Computed values

Calculations on monoclinic Ti₂V₂C₃ (space group No. 12) with DFT (r2SCAN) yield a surface energy γ of the lowest-energy face in its most stable termination of 2.13 J/m² and a work function Φ for the most stable facet and termination of 4.14 eV.